## CHCHCCH(O)CH<sub>2</sub>CH<sub>2</sub>CC(a) → CHCHCCH(O)CH<sub>2</sub>CHCC(a) + H(a) on the Rh(100) facet
harmonic transition-state theory on RPBE//rev-vdW-DF2 results
log10 k<sub>f</sub>(200 °C) in s⁻¹: 1.4
log10 k<sub>f</sub>(300 °C) in s⁻¹: 3.5
log10 k<sub>f</sub>(400 °C) in s⁻¹: 5.0
common logarithm of the rate constant of the back reaction in s⁻¹ per site, at 300 °C and unit coverages: 8.1

## reaction Si<sub>2</sub>H<sub>6</sub>* + F* → SiH<sub>3</sub>SiH<sub>2</sub>* + HF* on Si-terminated Mo<sub>3</sub>Si(110) precovered with 14.8 F per nm², 1.35 nm² cell
harmonic transition-state theory on rev-vdW-DF2 results
remark: this method missed its lab check on clean surfaces' barriers; the surface itself rearranges; the layer rearranges into a lower form than its reference; it may split as it lands; the layer has a lower arrangement that the search missed; the barrier may be too high, as the path starts above the reactants' lowest state; the layer rearranges into a higher form than its reference, and a lower one may exist; may include a further rebuilding of the surface
log10 k<sub>fwd</sub> (s⁻¹ per site, unit coverages) at 200 °C: -10.6
log10 k<sub>fwd</sub> (s⁻¹ per site, unit coverages) at 300 °C: -6.8
log10 k<sub>fwd</sub> (s⁻¹ per site, unit coverages) at 400 °C: -4.2

## the reaction Ni(iPr-dad)2* → Ni(iPr-dad)* + iPr-dad* on Ni/Si-terminated NiSi(111) precovered with 1.3 N(CH3)2 per nm², 1.54 nm² cell, iPr-dad: 1,4-diisopropyl-1,4-diazabutadiene
harmonic transition-state theory on optB88-vdW//rev-vdW-DF2 results
remark: the same calculation in rev-vdW-DF2 missed its lab check on clean surfaces' barriers; the barrier may be too high, as the path starts above the reactants' lowest state; DFT didn't follow the whole path; may be too fast, as any rise to the separated fragments isn't counted
log10 k<sub>f</sub>(200 °C) in s⁻¹: 3.4
log10 k<sub>f</sub>(300 °C) in s⁻¹: 4.9
log10 k<sub>f</sub>(400 °C) in s⁻¹: 5.9

## reaction Ru(cyclo[C(CH2CH2)CHCHCHCH])(EtCp)* → Ru(EtCp)* + cyclo[C(CH2CH2)CHCHCHCH]* on Al/Ru-terminated RuAl(110)
harmonic transition-state theory on rev-vdW-DF2 results
remark: this method missed its lab check on barriers; an adsorbate's ring lies on the surface, and has nearly left its metal
log10 k<sub>f</sub>(200 °C) in s⁻¹: 6.7
log10 k<sub>f</sub>(300 °C) in s⁻¹: 7.9
log10 k<sub>f</sub>(400 °C) in s⁻¹: 8.7

## reaction Ir(MeCp)(chd)* → Ir(MeCp)* + chd* on Ir(111) precovered with 1.2 (MeCp) per nm², 1.61 nm² cell, chd: 1,3-cyclohexadiene
harmonic transition-state theory on rev-vdW-DF2 results
remark: this method missed its lab check on clean surfaces' barriers; the path may rise further; only an estimate, as no saddle converged; may be too fast, as any rise to the separated fragments isn't counted
log10 k<sub>f</sub>(200 °C) in s⁻¹: 2.8
log10 k<sub>f</sub>(300 °C) in s⁻¹: 4.4
log10 k<sub>f</sub>(400 °C) in s⁻¹: 5.6

## the reaction Ru(cymene)(chd)* → Ru(cymene)* + chd* on Ru(0001) precovered with 5.7 NH per nm², 1.59 nm² cell, chd: 1,3-cyclohexadiene, cymene: p-cymene
harmonic transition-state theory on rev-vdW-DF2 results
remark: this method missed its lab check on clean surfaces' barriers; the barrier may be too high, as the path starts above the reactants' lowest state; may be too fast, as any rise to the separated fragments isn't counted
log10 k<sub>f</sub>(200 °C) in s⁻¹: -11.8
log10 k<sub>f</sub>(300 °C) in s⁻¹: -7.6
log10 k<sub>f</sub>(400 °C) in s⁻¹: -4.6
common logarithm of the reaction probability per surface collision from the gas phase at 300 °C, layer blocking not included: -16.1

## reaction Sc(N(CH3)2)* + H* → Sc* + HN(CH3)2* on Sc/Si-terminated ScSi(010) (axes c < a < b)
harmonic transition-state theory on rev-vdW-DF2 results
remark: this method missed its lab check on barriers; the saddle is only one stage's, and another may be higher; DFT didn't follow the whole path
log10 k<sub>fwd</sub> (s⁻¹ per site, unit coverages) at 200 °C: -4.9
log10 k<sub>fwd</sub> (s⁻¹ per site, unit coverages) at 300 °C: -1.8
log10 k<sub>fwd</sub> (s⁻¹ per site, unit coverages) at 400 °C: 0.4
common logarithm of the rate constant of the back reaction in s⁻¹ per site, at 300 °C and unit coverages: 10.3

## reaction Ni(EtCp)2* → Ni(cyclo[C(CHCH3)CHCHCHCH])(EtCp)* + H* on Al/Ni-terminated NiAl(110) precovered with 21.9 Ni per nm², 1.64 nm² cell
harmonic transition-state theory on rev-vdW-DF2 results
remark: this method missed its lab check on clean surfaces' barriers; the program warned about an electronic state; may be too fast, as any rise to the separated fragments isn't counted
log10 k<sub>f</sub>(200 °C) in s⁻¹: 7.6
log10 k<sub>f</sub>(300 °C) in s⁻¹: 8.5
log10 k<sub>f</sub>(400 °C) in s⁻¹: 9.1
log10 γ at 300 °C, γ = reaction probability per gas-surface collision: 0.0

## reaction MoCp2Cl2* + Si* → MoCp2Cl* + SiCl* on Mo(110) precovered with 11.4 Si per nm², 1.75 nm² cell
harmonic transition-state theory on rev-vdW-DF2 results
remark: this method missed its lab check on clean surfaces' barriers; the surface itself rearranges; may be too fast, as any rise to the separated fragments isn't counted
log10 k<sub>fwd</sub> (s⁻¹ per site, unit coverages) at 200 °C: 5.8
log10 k<sub>fwd</sub> (s⁻¹ per site, unit coverages) at 300 °C: 7.2
log10 k<sub>fwd</sub> (s⁻¹ per site, unit coverages) at 400 °C: 8.2

## the reaction CH2NCHCH* → CHCHN* + CH2* on Al-terminated Ni2Al3(10-11)
harmonic transition-state theory on optB88-vdW//rev-vdW-DF2 results
remark: the same calculation in rev-vdW-DF2 missed its lab check on barriers
log10 k<sub>f</sub>(200 °C) in s⁻¹: 2.6
log10 k<sub>f</sub>(300 °C) in s⁻¹: 4.5
log10 k<sub>f</sub>(400 °C) in s⁻¹: 5.9
common logarithm of the rate constant of the back reaction in s⁻¹ per site, at 300 °C and unit coverages: -4.1

## the reaction Sc(Me-amd)Cp2* → Sc(CH3NC(CH3)NCH2)Cp2* + H* on Al/Sc-terminated Al3Sc(111) precovered with 15.3 Al per nm², 2.03 nm² cell, Me-amd: N,N'-dimethylacetamidinate
harmonic transition-state theory on RPBE//rev-vdW-DF2 results
remark: the surface itself rearranges; the layer rearranges into a higher form than its reference, and a lower one may exist; only an estimate, as no saddle converged; may be too fast, as any rise to the separated fragments isn't counted; the reactant is unbound in this method, so this means little
log10 k<sub>f</sub>(200 °C) in s⁻¹: -2.2
log10 k<sub>f</sub>(300 °C) in s⁻¹: 0.3
log10 k<sub>f</sub>(400 °C) in s⁻¹: 2.0

## dissociation of adsorbed SiH<sub>2</sub>I<sub>2</sub> into adsorbed SiHI<sub>2</sub> and H on PF<sub>3</sub>-precovered Co/Si-terminated CoSi(100) (4.3 PF<sub>3</sub>/nm²), 1.17 nm² cell
harmonic transition-state theory on optB88-vdW//rev-vdW-DF2 results
remark: the same calculation in rev-vdW-DF2 missed its lab check on clean surfaces' barriers
log10 k<sub>f</sub>(200 °C) in s⁻¹: 8.0
log10 k<sub>f</sub>(300 °C) in s⁻¹: 8.8
log10 k<sub>f</sub>(400 °C) in s⁻¹: 9.3
common logarithm of the rate constant of the back reaction in s⁻¹ per site, at 300 °C and unit coverages: 9.1
common logarithm of the reaction probability per surface collision from the gas phase at 300 °C, layer blocking not included: -0.1

## reaction AlCpCl* → AlCl* + (Cp)* on Al/Rh-terminated RhAl(110)
harmonic transition-state theory on RPBE//rev-vdW-DF2 results
remark: an adsorbate's ring lies on the surface, and has nearly left its metal
log10 k<sub>f</sub>(200 °C) in s⁻¹: 11.3
log10 k<sub>f</sub>(300 °C) in s⁻¹: 11.7
log10 k<sub>f</sub>(400 °C) in s⁻¹: 12.0

## the reaction Mo(NH3)Cl5* → Mo(HCl)(NH2)Cl4* on Mo/N-terminated β-Mo2N(001)
harmonic transition-state theory on rev-vdW-DF2 results
remark: this method missed its lab check on barriers; only an estimate, as no saddle converged
log10 k<sub>f</sub>(200 °C) in s⁻¹: -0.6
log10 k<sub>f</sub>(300 °C) in s⁻¹: 1.9
log10 k<sub>f</sub>(400 °C) in s⁻¹: 3.6
log10 of the reverse rate coefficient in s⁻¹ at 300 °C: 13.1

## elementary step SiF<sub>4</sub>* → SiF<sub>3</sub>* + F* on the Si-precovered (15.3 per nm²) Si-terminated IrSi(011) surface, axes b < a < c, 1.57 nm² cell
harmonic transition-state theory on rev-vdW-DF2 results
remark: this method missed its lab check on clean surfaces' barriers; the surface itself rearranges; the layer is metastable; DFT didn't follow the whole path
log10 k<sub>f</sub>(200 °C) in s⁻¹: 4.7
log10 k<sub>f</sub>(300 °C) in s⁻¹: 5.9
log10 k<sub>f</sub>(400 °C) in s⁻¹: 6.7
common logarithm of the rate constant of the back reaction in s⁻¹ per site, at 300 °C and unit coverages: -4.9
log10 γ at 300 °C, γ = reaction probability per gas-surface collision: -7.1

## reaction AlH2(iPr-amd)* → AlH(iPr-amd)* + H* on Al/Cu-terminated θ-CuAl2(101), iPr-amd: N,N'-diisopropylacetamidinate
harmonic transition-state theory on rev-vdW-DF2 results
remark: this method missed its lab check on barriers
log10 k<sub>f</sub>(200 °C) in s⁻¹: 11.0
log10 k<sub>f</sub>(300 °C) in s⁻¹: 11.5
log10 k<sub>f</sub>(400 °C) in s⁻¹: 11.8
common logarithm of the rate constant of the back reaction in s⁻¹ per site, at 300 °C and unit coverages: 7.7
log10 γ at 300 °C, γ = reaction probability per gas-surface collision: 0.0

## reaction RhF5* → RhF4* + F* on Si-terminated MnP-type RhSi(011) (axes b < a < c) precovered with 7.6 F per nm², 1.58 nm² cell
harmonic transition-state theory on rev-vdW-DF2 results
remark: this method missed its lab check on clean surfaces' barriers; the surface itself rearranges; the layer rearranges into a higher form than its reference, and a lower one may exist; an adsorbed state may be short-lived; the search may have missed a lower arrangement of the layer
log10 k<sub>f</sub>(200 °C) in s⁻¹: 11.8
log10 k<sub>f</sub>(300 °C) in s⁻¹: 12.0
log10 k<sub>f</sub>(400 °C) in s⁻¹: 12.1

## splitting of CHCCH* into CHC* + CH* on the mixed hafnium/nitrogen-terminated HfN(100) surface
harmonic transition-state theory on r2SCAN+rVV10//rev-vdW-DF2 results
remark: the same calculation in rev-vdW-DF2 missed its lab check on barriers; the saddle is mainly another motion than the bond's breaking
log10 k<sub>f</sub>(200 °C) in s⁻¹: -11.5
log10 k<sub>f</sub>(300 °C) in s⁻¹: -7.2
log10 k<sub>f</sub>(400 °C) in s⁻¹: -4.2
common logarithm of the rate constant of the back reaction in s⁻¹ per site, at 300 °C and unit coverages: 4.0

## the reaction Ta(CH3)* → Ta(CH2)* + H* on N-terminated ε-TaN(10-11)
harmonic transition-state theory on r2SCAN+rVV10//rev-vdW-DF2 results
remark: the same calculation in rev-vdW-DF2 missed its lab check on barriers
log10 k<sub>f</sub>(200 °C) in s⁻¹: 7.2
log10 k<sub>f</sub>(300 °C) in s⁻¹: 7.9
log10 k<sub>f</sub>(400 °C) in s⁻¹: 8.4
common logarithm of the rate constant of the back reaction in s⁻¹ per site, at 300 °C and unit coverages: 3.6

## Al(CH<sub>3</sub>)I* → Al(CH<sub>3</sub>)* + I*, Al/Cu-terminated η2-CuAl(001), axes b < c < a
harmonic transition-state theory on RPBE//rev-vdW-DF2 results
remark: the saddle has no imaginary mode on a rigid slab
log10 k<sub>f</sub>(200 °C) in s⁻¹: 9.9
log10 k<sub>f</sub>(300 °C) in s⁻¹: 10.4
log10 k<sub>f</sub>(400 °C) in s⁻¹: 10.7
common logarithm of the rate constant of the back reaction in s⁻¹ per site, at 300 °C and unit coverages: 8.8

## surface Cl-transfer reaction Al(CH<sub>3</sub>CH(CH<sub>2</sub>)CH<sub>3</sub>)2* + ZrCl<sub>4</sub>* → Al(CH<sub>3</sub>CH(CH<sub>2</sub>)CH<sub>3</sub>)2Cl* + ZrCl<sub>3</sub>* on ZrAl<sub>3</sub>(110) (D023 structure, Al-terminated)
harmonic transition-state theory on optB88-vdW//rev-vdW-DF2 results
remark: the same calculation in rev-vdW-DF2 missed its lab check on barriers; further bonds break past the saddle
log10 k<sub>fwd</sub> (s⁻¹ per site, unit coverages) at 200 °C: 2.0
log10 k<sub>fwd</sub> (s⁻¹ per site, unit coverages) at 300 °C: 3.9
log10 k<sub>fwd</sub> (s⁻¹ per site, unit coverages) at 400 °C: 5.2
common logarithm of the rate constant of the back reaction in s⁻¹ per site, at 300 °C and unit coverages: 8.9

## reaction TiO(CH3CH(CH3)O)* → Ti(CH3CH(CH3)O)* + O* on N/Ti-terminated TiN(100)
harmonic transition-state theory on optB88-vdW//rev-vdW-DF2 results
remark: the same calculation in rev-vdW-DF2 missed its lab check on barriers
log10 k<sub>f</sub>(200 °C) in s⁻¹: -15.4
log10 k<sub>f</sub>(300 °C) in s⁻¹: -10.4
log10 k<sub>f</sub>(400 °C) in s⁻¹: -6.9
common logarithm of the rate constant of the back reaction in s⁻¹ per site, at 300 °C and unit coverages: 9.9

## reaction Ti(CH3)2Cp2* → Ti(CH3)Cp2* + CH3* on Si-terminated C54-TiSi2(111) precovered with 2.8 (Cp) per nm², 1.82 nm² cell
harmonic transition-state theory on r2SCAN+rVV10//rev-vdW-DF2 results
remark: the same calculation in rev-vdW-DF2 missed its lab check on clean surfaces' barriers; no saddle, and the path may rise further; may be too fast, as any rise to the separated fragments isn't counted
log10 k<sub>f</sub>(200 °C) in s⁻¹: 9.8
log10 k<sub>f</sub>(300 °C) in s⁻¹: 10.2
log10 k<sub>f</sub>(400 °C) in s⁻¹: 10.5

## surface reaction N(CH<sub>3</sub>)<sub>2</sub>_ad → CH<sub>3</sub>NCH<sub>2</sub>_ad + H_ad on Al-terminated Al<sub>3</sub>Ta(110) in the presence of 8.6 coadsorbed O per nm², 1.4 nm² cell
harmonic transition-state theory on rev-vdW-DF2 results
remark: this method missed its lab check on clean surfaces' barriers; the surface itself rearranges; the layer rearranges into a lower form than its reference; the layer has a lower arrangement that the search missed; counts from the reactant's rearranged layer; the search may have missed a lower arrangement of the layer
log10 k<sub>f</sub>(200 °C) in s⁻¹: -2.1
log10 k<sub>f</sub>(300 °C) in s⁻¹: 0.7
log10 k<sub>f</sub>(400 °C) in s⁻¹: 2.7